Si0.5Ge0.5(100), with OH on each dimer's Si and H on its Ge, on alternate sides of the row, O atom (bonded to 2 Si of the surface) of reacted N2O (split into N2 (with no bond to the surface) and O (on Si)), coverage 0.82 per nm² | r2SCAN+rVV10 (remark: one random arrangement of the alloy; other products may be lower) | d_min(O_ads–Si_surf): 1.63 angstrom | maximum O–Si bond distance to the substrate: 1.65 angstrom | z − z(top heavy atom of the adsorbate-free surface): -1.5 angstrom